Simulation summary

Crystal & Case & Theory & Remark & Zn 1s binding energy shift in the initial-state approximation, relative to the Zn mean in the pristine film [eV] & Initial-state Zn 1s core-level binding energy shift relative to the same atom in the defect-free structure [eV] \\
\hline
amorphous indium gallium zinc oxide with an atomic ratio of In:Ga:Zn = 2:1:3 & Zn atom (bonded to 4 O; 3.75 Å from the defect) at interstitial H (charge +1; as a hydroxyl; nearest metals Zn at 2.3 Å, Zn at 2.5 Å, Zn at 2.5 Å, Zn at 2.6 Å and Ga at 2.8 Å) & r2SCAN & not checked against measurements; a learned potential made the glass; without the cell's charged background, about 0.2 eV higher per unit of positive charge; with the core hole its sign may differ & -0.59 & 0.06 \\
amorphous In-Ga-Zn oxide (In:Ga:Zn = 2:3:1) & Zn atom (bonded to 4 O; 3.71 Å from the defect) at an O vacancy (charge 0; the missing O was bonded to 1 In and 2 Ga; nearest metals Ga at 1.6 Å, In at 1.7 Å, Ga at 2.8 Å, Ga at 3.2 Å and Ga at 3.6 Å) & r2SCAN & not checked against measurements; a learned potential made the glass; includes a lasting rearrangement of the glass; with the core hole its sign may differ & -0.30 & -0.23 \\
amorphous indium gallium zinc oxide with an atomic ratio of In:Ga:Zn = 5:1:6 & Zn atom (bonded to 4 O; 2.97 Å from the defect) at interstitial H (charge -1; as a hydroxyl; nearest metals Zn at 2.3 Å, Zn at 2.4 Å, Zn at 2.5 Å, In at 2.5 Å and Zn at 2.8 Å) & r2SCAN & not checked against measurements; a learned potential made the glass; it may ionize in a larger cell; metals trap two of the electrons, and in HSE06 such forms are almost never as stable as charge +1; without the cell's charged background, about 0.2 eV higher per unit of positive charge; with the core hole its sign may differ & -0.13 & -0.06 \\
gallium zinc oxide (amorphous, 2 Ga per 1 Zn) & Zn atom (bonded to 4 O; 3.94 Å from the defect) at an O vacancy (charge +2; the missing O was bonded to 2 Ga and 1 Zn; nearest metals Zn at 1.9 Å, Ga at 2.5 Å, Ga at 2.8 Å, Ga at 2.8 Å and Ga at 3.2 Å) & r2SCAN & not checked against measurements; a learned potential made the glass; without the cell's charged background, about 0.2 eV higher per unit of positive charge; with the core hole its sign may differ & 0.69 & 0.25 \\
amorphous indium gallium zinc oxide with an atomic ratio of In:Ga:Zn = 5:1:3 & Zn atom (neighbours O at 1.90, 2.03, 2.06 and 2.20 Å; H at 1.73 Å; nearest metal Zn at 2.93 Å; 1.73 Å from the defect) at interstitial H (charge -1; as H on metal; nearest metals Zn at 1.7 Å, Zn at 1.9 Å, In at 2.3 Å, Ga at 2.4 Å and Zn at 3.1 Å) & r2SCAN & not checked against measurements; a learned potential made the glass; usually not the lowest form at this charge; without the cell's charged background, about 0.2 eV higher per unit of positive charge; with the core hole its sign may differ & 0.24 & 0.04 \\
indium zinc oxide (amorphous, 1 In per 2 Zn) & Zn atom (bonded to 4 O; 2.78 Å from the defect) at an O vacancy (charge +2; the missing O was bonded to 2 In and 2 Zn; nearest metals In at 2.2 Å, Zn at 2.2 Å, In at 2.3 Å, Zn at 2.8 Å and Zn at 3.4 Å) & r2SCAN & not checked against measurements; a learned potential made the glass; without the cell's charged background, about 0.2 eV higher per unit of positive charge; with the core hole its sign may differ & 0.12 & 0.12 \\
gallium zinc oxide (amorphous, 1 Ga per 2 Zn) & Zn atom (bonded to 3 O; to 4 O without the defect; 2.36 Å from the defect) at an O vacancy holding two H (charge +2; as one H on metal and a hydroxyl; the missing O was bonded to 4 Zn; nearest metals Zn at 1.8 Å, Zn at 1.9 Å, Zn at 2.1 Å, Zn at 2.4 Å and Zn at 3.4 Å) & r2SCAN & not checked against measurements; a learned potential made the glass; without the cell's charged background, about 0.2 eV higher per unit of positive charge; with the core hole its sign may differ & 1.29 & 0.75 \\
gallium zinc oxide (amorphous, 1 Ga per 5 Zn) & Zn atom (bonded to 4 O; to 5 O without the defect; 2.35 Å from the defect) at an O vacancy (charge +2; the missing O was bonded to 5 Zn; nearest metals Zn at 2.3 Å, Zn at 2.3 Å, Zn at 2.4 Å, Zn at 2.6 Å and Zn at 2.7 Å) & r2SCAN & not checked against measurements; a learned potential made the glass; includes a lasting rearrangement of the glass; without the cell's charged background, about 0.2 eV higher per unit of positive charge; with the core hole its sign may differ & 0.21 & 0.48 \\
indium zinc oxide (amorphous, 1 In per 5 Zn) & Zn atom (bonded to 4 O; 2.60 Å from the defect) at interstitial H (charge +1; as a hydroxyl; nearest metals Zn at 2.3 Å, Zn at 2.4 Å, Zn at 2.5 Å, Zn at 2.6 Å and Zn at 3.1 Å) & r2SCAN & not checked against measurements; a learned potential made the glass; without the cell's charged background, about 0.2 eV higher per unit of positive charge; with the core hole its sign may differ & 0.02 & 0.05 \\
gallium zinc oxide (amorphous, 1 Ga per 1 Zn) & Zn atom (bonded to 4 O; 3.47 Å from the defect) at an O vacancy (charge 0; the missing O was bonded to 2 Ga and 1 Zn; nearest metals Zn at 1.5 Å, Ga at 1.6 Å, Ga at 2.5 Å, Zn at 3.0 Å and Ga at 3.3 Å) & r2SCAN & not checked against measurements; a learned potential made the glass; with the core hole its sign may differ & -0.08 & 0.16 \\
low-density amorphous InGaZnO$_4$ (5.53 g/cm³) & Zn atom (bonded to 4 O; 1.51 Å from the defect) at an O vacancy (charge +2; the missing O was bonded to 1 In, 1 Ga and 2 Zn; nearest metals Zn at 1.5 Å, Ga at 2.3 Å, In at 2.4 Å, Ga at 3.2 Å and Zn at 3.3 Å) & r2SCAN & not checked against measurements; a learned potential made the glass; without the cell's charged background, about 0.2 eV higher per unit of positive charge; with the core hole its sign may differ & 0.60 & 0.39 \\
amorphous indium gallium zinc oxide with an atomic ratio of In:Ga:Zn = 1:3:6 & Zn atom (bonded to 3 O; to 4 O without the defect; 1.77 Å from the defect) at an O vacancy (charge 0; the missing O was bonded to 4 Zn; nearest metals Zn at 1.6 Å, Zn at 1.8 Å, Zn at 1.8 Å, Zn at 2.9 Å and Zn at 3.1 Å) & r2SCAN & not checked against measurements; a learned potential made the glass; with the core hole its sign may differ & 0.98 & 0.67 \\
indium zinc oxide (amorphous, 1 In per 1 Zn) & Zn atom (bonded to 4 O; 3.94 Å from the defect) at an O vacancy with one H 2.3 Å away (charge -1; as H on metal; the missing O was bonded to 1 In and 3 Zn; the metals nearest to the vacant site are In at 1.9 Å, Zn at 2.0 Å, Zn at 2.2 Å, Zn at 2.2 Å and In at 3.0 Å) & r2SCAN & not checked against measurements; a learned potential made the glass; it may ionize in a larger cell; metals trap two of the electrons, and in HSE06 such forms are almost never as stable as charge +1; without the cell's charged background, about 0.2 eV higher per unit of positive charge; with the core hole its sign may differ & 0.15 & -0.02 \\
amorphous indium gallium zinc oxide with an atomic ratio of In:Ga:Zn = 1:2:1 & Zn atom (with a share of the trapped electrons; neighbours O at 2.06 and 2.06 Å; nearest metal Ga at 2.95 Å; 4.62 Å from the defect) at an O vacancy holding one H (charge -1; as H on metal; the missing O was bonded to 2 In, 1 Ga and 1 Zn; nearest metals Zn at 1.9 Å, In at 2.3 Å, In at 2.3 Å, Ga at 2.5 Å and In at 3.4 Å) & r2SCAN & not checked against measurements; a learned potential made the glass; it may ionize in a larger cell; metals trap two of the electrons, and in HSE06 such forms are almost never as stable as charge +1; without the cell's charged background, about 0.2 eV higher per unit of positive charge; with the core hole its sign may differ & 0.75 & 0.15 \\
amorphous In-Zn oxide (In:Zn = 1:3) & Zn atom (neighbours O at 1.95, 1.98, 1.99 and 2.07 Å; nearest metal Zn at 2.81 Å; 2.43 Å from the defect) at interstitial H (charge +1; as a hydroxyl; nearest metals Zn at 2.4 Å, Zn at 2.4 Å, Zn at 2.6 Å, In at 2.6 Å and In at 2.9 Å) & r2SCAN & not checked against measurements; a learned potential made the glass; without the cell's charged background, about 0.2 eV higher per unit of positive charge; with the core hole its sign may differ & -0.04 & 0.41 \\
amorphous In-Ga-Zn oxide (In:Ga:Zn = 1:1:4) & Zn atom (bonded to 4 O; to 5 O without the defect; 2.42 Å from the defect) at an O vacancy holding two H (charge +2; as one H on metal and a hydroxyl; the missing O was bonded to 1 In, 1 Ga and 2 Zn; nearest metals Ga at 1.9 Å, Zn at 2.0 Å, In at 2.6 Å, Ga at 3.3 Å and Zn at 3.5 Å) & r2SCAN & not checked against measurements; a learned potential made the glass; the structure isn't a minimum in HSE06; without the cell's charged background, about 0.2 eV higher per unit of positive charge; with the core hole its sign may differ & 0.59 & 0.43 \\